DFT results

DFT-PBEsol predicts that Y₂Ba₂Ge₂O (No. 139) has a computed energy of the lowest unoccupied state relative to the highest occupied state of 0.000 eV.
DFT-HSE06 gives a neutral vacancy on the As sublattice (VAs) (7-fold site) in Ni₂Pd₂TiZrHfAs₄ (No. 6) (44-site supercell) a computed energy of the lowest unoccupied state relative to the highest occupied state of 0.000 eV.
HISS predicts that a substitutional Al impurity at the In site (AlIn) (site 5 of 5) in GaIn₅NAs₅ (No. 1) (1 out of 10) has a computed energy of the lowest unoccupied state relative to the highest occupied state of 0.042 eV.
DFT-PBEsol predicts that a neutral vacancy on the P sublattice (VP) (site 4 of 7) in Al₆BP₇ (No. 160) (56-site supercell) (remark: doubtful: the moment doesn't fit the electron count, so bands are partly filled on this k-mesh) has a computed energy of the lowest unoccupied state relative to the highest occupied state of 0.000 eV.
rev-vdW-DF2 gives a substitutional Cl impurity at the S site (ClS) (next to 3 Hf) in Pt₂HfS₂Se₄ (No. 156) (1 out of 8) a computed energy of the lowest unoccupied state relative to the highest occupied state of 0.000 eV.
SOGGA gives a substitutional Li impurity at the Ge site (LiGe) (site 2 of 4) in Sn₃Ge₄S₃Se₄ (No. 8) (1 out of 12) a computed energy of the lowest unoccupied state relative to the highest occupied state of 0.000 eV.
r2SCANh gives Cu₂MgP₂O₈ (No. 5) a computed energy of the lowest unoccupied state relative to the highest occupied state of 2.742 eV and a maximum local spin moment of 0.782 μ_B.
PBEsol+SOC gives a substitutional P impurity at the O site (PO) in scheelite-type MoCaO₄ (No. 88) (1 out of 16) a computed energy of the lowest unoccupied state relative to the highest occupied state of 0.486 eV.
DFT-PBEsol predicts that a substitutional Co impurity at the In site (CoIn) in spinel In₂CdO₄ (12.5% Co-doped) has a computed energy of the lowest unoccupied state relative to the highest occupied state of 0.000 eV.
rVV10 predicts that a substitutional P impurity at the S site (PS) (site 4 of 6) in Sn₃ZrS₆Se₂ (No. 156) (1 out of 18) has a computed energy of the lowest unoccupied state relative to the highest occupied state of 0.054 eV.
PBE0-1/3 gives Li substituting for Ca in CaV2O5 (P21/m) (1 in 4) a computed energy of the lowest unoccupied state relative to the highest occupied state of 0.000 eV.
DFT-PBEsol gives a substitutional Ag impurity at the In site (AgIn) in CuAu-ordered InCuS₂ (No. 115) (1 out of 8) a computed energy of the lowest unoccupied state relative to the highest occupied state of 0.000 eV.
DFT-PBEsol gives a substitutional Bi impurity at the Se site (BiSe) (next to 6 Pb) in SnPb₄S₃Se₂ (No. 8) (1 out of 6) a computed energy of the lowest unoccupied state relative to the highest occupied state of 0.000 eV.
DD-RSH-CAM predicts that a neutral B vacancy in SrZnB2O5 (C2) (27-atom cell) has a computed energy of the lowest unoccupied state relative to the highest occupied state of 5.598 eV, a net spin magnetic moment per cell of 1 μ_B and a maximum local spin moment of 0.613 μ_B.
optB88-vdW gives a substitutional Pt impurity at the Cd site (PtCd) in NaCl-type CdSe (1 out of 27) a computed energy of the lowest unoccupied state relative to the highest occupied state of 0.000 eV.
DFT-PBEsol gives a substitutional C impurity at the N site (CN) (next to 6 Y) in ScYN₂ (No. 164) (1 out of 24) a computed energy of the lowest unoccupied state relative to the highest occupied state of 0.000 eV.